B3LYP-D4/C-PCM with no outer waters predicts that the aqueous [SbCl5]²⁻ ion (square pyramidal, singlet) has a zero-point energy of 9.6 kJ/mol and a coordination number of Sb of 5.

B3LYP-D4/C-PCM with no outer waters gives the aqueous [Co(C6H4O2)2]²⁻ ion (distorted tetrahedral, quartet, ligand bound by 4 phenolic O; ligand, in any protonation state: catecholate) a zero-point energy of 451.1 kJ/mol and a coordination number of Co of 4.

B3LYP-D4/C-PCM with no outer waters gives C2H3O2(1−) (solvent: water) (singlet; ligand, in any protonation state: acetate) a zero-point energy of 126.5 kJ/mol.

B3LYP-D4/C-PCM with no outer waters predicts that [GaF6]³⁻ in aqueous solution (octahedral, singlet) has a zero-point energy of 26.1 kJ/mol, a harmonic wavenumber of the symmetric stretch of the bonds to Ga of 467 cm-1 and a coordination number of Ga of 6.